* Dy2Pd2Cd (space group P4/mbm): r2SCAN shear modulus μ 31.6 GPa, tensile modulus 85.0 GPa, Poisson coefficient 0.34, density 9.98 g cm⁻³, bulk modulus of elasticity 90.4 GPa, universal anisotropic index 0.25
* vanadium zinc nitride (V2ZnN) (space group P63/mmc): r2SCAN shear modulus μ 117 GPa, tensile modulus 285 GPa, Poisson coefficient 0.22, density 6.49 g cm⁻³, bulk modulus of elasticity 170 GPa, universal anisotropic index 0.11
* BaCa2Ag3 (space group P4/mmm): r2SCAN shear modulus μ 15.6 GPa, tensile modulus 40.7 GPa, Poisson coefficient 0.31, density 5.42 g cm⁻³, bulk modulus of elasticity 35.1 GPa, universal anisotropic index 0.12
* lanthanum magnesium palladium silicide (LaMgPd2Si2) (space group P-3m1): r2SCAN shear modulus μ 49.3 GPa, tensile modulus 128 GPa, Poisson coefficient 0.30, density 6.37 g cm⁻³, bulk modulus of elasticity 107 GPa, universal anisotropic index 0.74
* Y-Ni-Rh-Ga compound Y2Ni3RhGa4 (space group P-4m2): r2SCAN shear modulus μ 39.2 GPa, tensile modulus 107 GPa, Poisson coefficient 0.36, density 7.48 g cm⁻³, bulk modulus of elasticity 127 GPa, universal anisotropic index 0.59
* CsICl2 (space group R-3m): r2SCAN+rVV10 shear modulus μ 8.7 GPa, tensile modulus 22.0 GPa, Poisson coefficient 0.27, density 4.01 g cm⁻³, bulk modulus of elasticity 15.7 GPa, universal anisotropic index 0.83; vs experimental value: density = 3.86 g/cm³
* Ca4MgZnGa2 (space group R-3m): r2SCAN shear modulus μ 25.2 GPa, tensile modulus 61.6 GPa, Poisson coefficient 0.22, density 3.17 g cm⁻³, bulk modulus of elasticity 37.2 GPa, universal anisotropic index 1.5
* SrScZn4 (space group P6/mmm): r2SCAN shear modulus μ 36.3 GPa, tensile modulus 90.2 GPa, Poisson coefficient 0.24, density 5.24 g cm⁻³, bulk modulus of elasticity 56.6 GPa, universal anisotropic index 1.1
* C18H32N4O4 (space group P-1): r2SCAN+rVV10 shear modulus μ 5.6 GPa, tensile modulus 14.3 GPa, Poisson coefficient 0.29, density 1.26 g cm⁻³, bulk modulus of elasticity 10.4 GPa, universal anisotropic index 4.1
* barium palladium phosphide (Ba2Pd8P) (space group Amm2): r2SCAN shear modulus μ 37.6 GPa, tensile modulus 101 GPa, Poisson coefficient 0.34, density 8.97 g cm⁻³, bulk modulus of elasticity 104 GPa, universal anisotropic index 0.13
* Ca-Cu-Sn compound CaCuSn4 (space group Cmcm): r2SCAN shear modulus μ 17.2 GPa, tensile modulus 46.7 GPa, Poisson coefficient 0.36, density 6.39 g cm⁻³, bulk modulus of elasticity 53.4 GPa, universal anisotropic index 1.3
* Cu3Zn2Al2 (space group R-3m): r2SCAN shear modulus μ 45.5 GPa, tensile modulus 121 GPa, Poisson coefficient 0.33, density 6.44 g cm⁻³, bulk modulus of elasticity 119 GPa, universal anisotropic index 3.2